Computed values

trigonal Co₇Ge₂Si₂ in P3m1, trigonal, +1% biaxial strain in the (10-10) plane
functional: LDA
lattice constant c: 9.734 Å
density: 8.267 g/cm³
mean distance to the nearest neighbour: 2.261 Å
shortest distance from Si to its first shell of neighbours: 2.207 Å
longest distance from Si to its first shell of neighbours: 2.592 Å
strain normal to the (10-10) plane: -0.929 %

orthorhombic InCuAu₂Sn₂ in Immm, orthorhombic
functional: r2SCAN
remark: doubtful: it relaxed to a cell whose proportions differ from the given one's by over 8%
formation energy: -0.02 eV per atom

monoclinic WMo₇N₈ in Cm, monoclinic
functional: PBE
density of states within about 0.4 eV of the Fermi level: 0.402 states/eV per atom

Ge7Si5 in Cm
functional: PET-OMat-S (machine-learned potential)
remark: without LO-TO splitting
highest zone-center phonon frequency: 460 cm⁻¹